Simulation summary

- K4Er3TmTe8 in R-3m: r²SCAN+rVV10 formation energy -1.6 eV per atom
- Nb2Mn in I4/mmm: r2SCAN formation energy 0.1 eV per atom
- WO(PO4) in P2_12_12_1: r²SCAN+U formation energy -2.3 eV per atom
- K3GaTe3 in P2_1/c: r²SCAN+rVV10 formation energy -1.0 eV per atom
- C32H28CuN4O8 in P-1: r²SCAN+rVV10 formation energy -0.2 eV per atom
- YCoAl5 in P4/mmm: r2SCAN formation energy -0.5 eV per atom
- Na2TlFeF6 in R3: r²SCAN+U formation energy -2.6 eV per atom
- Cs4Rb3KBr8 in R-3m: r²SCAN+rVV10 formation energy -2.0 eV per atom
- NaTlRhF6 in P42nm: r2SCAN formation energy -2.1 eV per atom
- iron(II) fluoride (FeF2) in C2/m: r²SCAN+U formation energy -2.5 eV per atom; vs lab value: FeF2 (rutile type, P42/mnm): formation enthalpy -705.8 kJ/mol (298 K)
- Cd3GeO5 in P4/nmm: r2SCAN formation energy -1.5 eV per atom
- CrPuO4(OH)2 in P-1: r2SCAN formation energy -1.9 eV per atom
- ScAlGe2 in I4/mmm: r2SCAN formation energy -0.4 eV per atom
- SrAuSn in C2/m: r2SCAN formation energy -0.7 eV per atom
- Ca2Rh5GeSi2 in P4/mbm: r2SCAN formation energy -0.8 eV per atom
- Sr3Pa2PuP6 in C2/m: r²SCAN+rVV10 formation energy -1.4 eV per atom
- CaAu4ZnGa2 in R-3m: r2SCAN formation energy -0.4 eV per atom
- Yb5Ir3 in P4/ncc: r2SCAN formation energy -0.7 eV per atom
- RbCaCl3 in I4/mcm: r²SCAN+rVV10 formation energy -2.6 eV per atom
- C15H22O in P2_1: r²SCAN+rVV10 formation energy -0.1 eV per atom
- TaNbIr2 in P4/mmm: r2SCAN formation energy -0.6 eV per atom
- Sr2MgAg in P4/mmm: r2SCAN formation energy -0.1 eV per atom
- Y7Ge3N2 in Cmmm: r2SCAN formation energy -1.1 eV per atom
- RbLiCuBr4 in P-1: r²SCAN+U+rVV10 formation energy -1.2 eV per atom
- Cs3Al2As3 in P2_1/m: r²SCAN+rVV10 formation energy -0.8 eV per atom
- Ca7Pt2Ag2 in Imm2: r2SCAN formation energy -0.5 eV per atom
- Ti6InAl in P-6m2: r2SCAN formation energy -0.2 eV per atom
- sodium aurate (NaAuO2) in Cmcm: r2SCAN formation energy -0.9 eV per atom
- Zr3Ti3GeSi2 in P-62m: r2SCAN formation energy -0.8 eV per atom
- Na2Mn2TiTe6 in C2/m: r²SCAN+rVV10 formation energy -0.7 eV per atom
- K6HgBr8 in R-3: r²SCAN+rVV10 formation energy -1.7 eV per atom
- SrIn2Ga in Amm2: r2SCAN formation energy -0.4 eV per atom